Simulation summary

hydroxylated monoclinic HfO2(-111), with 2.3 terminal OH and 2.3 bridging OH per nm², surface Hf atom (bonded to 6 O, and to O of the adsorbate; 1.9 Å below the adsorbate-free surface's top heavy atom; one of 2 alike) beside intact adsorbed CoCp(CO)2, coverage 0.76 per nm² by r2SCAN ΔSCF on r2SCAN+rVV10 geometries (remark: its lab check passed, but had no case like this; a bond of the surface opens; less sure for a transition metal in a compound) → initial-state contribution to the substrate-referenced hafnium 4f7/2 binding-energy shift 0.13 eV
pristine GaAs (110) facet, Hf atom (in C6H18HfN3; bonded to 3 N, and to 2 As of the surface) of the adsorbed product of the step Hf(NMe2)4 → Hf(NMe2)3* + NMe2*, coverage 0.74 per nm² by r2SCAN ΔSCF on r2SCAN+rVV10 geometries (remark: not checked against measurements; the product may have lower forms; less sure for a transition metal in a compound) → initial-state part of the Hf 4f7/2 shift (relative to Hf bonded to 4 N in gaseous Hf(NMe2)4) 2.45 eV
bare wurtzite ZnO(10-10), Hf atom (in Cl3Hf; bonded to 3 Cl, and to 2 O of the surface) of the adsorbed product of the step HfCl4 → HfCl3* + Cl*, coverage 0.75 per nm² by r2SCAN ΔSCF on r2SCAN+rVV10 geometries (remark: not checked against measurements; the product may have lower forms; less sure for a transition metal in a compound) → Hf 4f7/2 initial-state shift vs. Hf bound to 4 Cl in HfCl4(g) -0.26 eV
Si0.5Ge0.5(100)(2×1) surface with one hydrogen atom bonded to each end of every dimer, Hf atom (in Cl3Hf; bonded to 3 Cl, and to Si of the surface) of the adsorbed product of the step Si-H* + HfCl4 → Si-HfCl3* + HCl, coverage 0.82 per nm² by r2SCAN ΔSCF on r2SCAN+rVV10 geometries (remark: not checked against measurements; one random arrangement of the alloy; the product may have lower forms; less sure for a transition metal in a compound) → Hf 4f7/2 initial-state shift vs. Hf bound to 4 Cl in HfCl4(g) -0.51 eV
α-cristobalite SiO2(101) with 4.9 single silanols per nm², Hf atom (in C10H12HfLaO3; bonded to 3 O, and to 2 O of the surface) of the adsorbed product of the step Hf-O-H* + LaCp3 → Hf-O-La(C5H5)2* + CpH (earlier: HfCl4 binds at O-H and loses Cl as HCl, then H2O replaces the grafted group's Cl with OH, releasing HCl (three times)), coverage 0.61 per nm² by r2SCAN ΔSCF on r2SCAN+rVV10 geometries (remark: not checked against measurements; the product may have lower forms; less sure for a transition metal in a compound) → Hf 4f7/2 initial-state shift vs. Hf bound to 4 Cl in HfCl4(g) -1.34 eV
TiN(111) with a mixed O/OH termination (O:OH = 2:1) filling all sites of the next N layer, Hf atom (in C6H18HfN3; bonded to 3 N, and to O of the surface) of the adsorbed product of the step O-H* + Hf(NMe2)4 → O-Hf(NMe2)3* + HNMe2, coverage 1.08 per nm² by r2SCAN ΔSCF on r2SCAN+rVV10 geometries (remark: not checked against measurements; an idealized termination; the product may have lower forms; less sure for a transition metal in a compound) → initial-state part of the Hf 4f7/2 shift (relative to Hf bonded to 4 N in gaseous Hf(NMe2)4, after adding the adsorbate-free surface's work function) 0.72 eV